Simulation summary

Zr2PtSi2 (C2/m) / HSE06 / N(E) within ~0.4 eV of EF: 0.413 states/eV per atom